DFT results

V_O close to the interface of SiO2 with unstrained Si0.5Ge0.5(001), 0.0 Å into the amorphous SiO2 from interface 1, at a site bonded to 2 Si by r2SCAN (remark: one site in one model; shallow levels aren't counted) -> charge state stable throughout the band gap of Si0.5Ge0.5 0.00 e